Task: estimate the PBEsol on HSE06 geometries result for S incorporated on the O sublattice (SO) in alpha-quartz GeO₂ (charge +1, spin 1/2, about C1 symmetry, nucleus: O with 2 Ge at 1.75 to 1.76 Å, 2.94 Å from the atom with the most spin) (remark: a lower, rearranged state exists).
Answer: isotropic hyperfine interaction with the oxygen-17 nucleus -21.6 MHz, uniaxial hyperfine constant b of the oxygen-17 nucleus (A∥ = a + 2b) -8.54 MHz, ¹⁷O nuclear quadrupole coupling e²Qq/h -6.85 MHz and spin-up minus spin-down electron count in the atom's Voronoi cell 0.058 electrons

Task: estimate the PBEsol on HSE06 geometries result for S incorporated on the O sublattice (SO) in alpha-Al₂O₃ (R3̄c) (charge +1, spin 1/2, about C2 symmetry, nucleus: O with 4 Al at 1.83 to 1.98 Å, 2.91 Å from the atom with the most spin, mean of 2 alike) (remark: this charge is never the stable one).
Answer: isotropic hyperfine interaction with the oxygen-17 nucleus -1.43 MHz, uniaxial hyperfine constant b of the oxygen-17 nucleus (A∥ = a + 2b) -2.39 MHz and spin-up minus spin-down electron count in the atom's Voronoi cell 0.014 electrons

Q: What does PBEsol on HSE06 geometries give for a Sc–F defect pair (ScHf–FO) in ordered Hf₀.₅Zr₀.₅O₂ (Pc) (polar orthorhombic phase, Hf and Zr in alternate (001) planes, charge -1, spin 1/2, on the O site with 2 Hf and 1 Zr at a mean 2.11 Å, about C1 symmetry, nucleus: O with 2 Hf at 2.13 to 2.27 Å and 2 Zr at 2.14 to 2.17 Å, 2.17 Å from the atom with the most spin)?
A: The isotropic hyperfine interaction with the oxygen-17 nucleus is -3.65 MHz, the uniaxial hyperfine constant b of the oxygen-17 nucleus (A∥ = a + 2b) is -4.24 MHz, the ¹⁷O nuclear quadrupole coupling e²Qq/h is 1.09 MHz and the spin-up minus spin-down electron count in the atom's Voronoi cell is 0.059 electrons.

Q: What does PBEsol on HSE06 geometries give for a F–Ca defect pair (FO–CaGa) in β-Ga₂O₃ (charge +1, spin 1/2, on the O site with 3 Ga at a mean 1.91 Å and the Ga site with 6 O at a mean 2.00 Å, about C1 symmetry, nucleus: O with 2 Ga at 1.90 to 2.07 Å and 1 Ca at 2.31 Å, with the most spin)?
A: The isotropic hyperfine interaction with the oxygen-17 nucleus is -24.6 MHz, the uniaxial hyperfine constant b of the oxygen-17 nucleus (A∥ = a + 2b) is -75.1 MHz, the ¹⁷O nuclear quadrupole coupling e²Qq/h is -6.80 MHz and the spin-up minus spin-down electron count in the atom's Voronoi cell is 0.514 electrons.